Crystal & Space group & System & Functional & Result & experiment \\
\hline
HfNi3 & #194 & - & vdW-DF-cx & density of states within about 0.4 eV of the Fermi energy 0.198 states/eV per atom & - \\
ordered Si1.5Ge0.5C & #156 & - & rev-vdW-DF2 & density of states within about 0.4 eV of the Fermi energy 0.244 states/eV per atom & - \\
Ti6C5N & P-3m1 & on the lattice of Zr6C5N & r2SCAN & density of states within about 0.4 eV of the Fermi energy 0.225 states/eV per atom & - \\
TiSiGe & #62 & using the TiNiGe cell parameters & PBE & density of states within about 0.4 eV of the Fermi energy 0.421 states/eV per atom & - \\
Fe3Co8Pd & #10 & +2% (010) biaxial strain & PBE & density of states within about 0.4 eV of the Fermi energy 1.068 states/eV per atom; DOS spin polarization near EF -51.54 %; maximum local spin moment 2.686 μB & - \\
Fe & I4/mmm & +2.25% shear strain between [100] and [001] & PBEsol & density of states within about 0.4 eV of the Fermi energy 1.290 states/eV per atom; maximum local spin moment 1.513 μB & unstrained Fe (γ, Fm-3m): ordered moment = 0.7 μB (for Fe, neutron diffraction) \\
Ge3Si5C5Sn3 & #160 & +4.5% (0001) biaxial strain, out-of-plane dimension fixed & PBE & density of states within about 0.4 eV of the Fermi energy 0.094 states/eV per atom; E(ε) − E(0) 44.06 meV/atom; average in-plane stress (tensile positive) 8.786 GPa & - \\
Pt5Te4 & #14 & using the Pt5Se4 cell parameters & TPSS & density of states within about 0.4 eV of the Fermi energy 0.307 states/eV per atom & - \\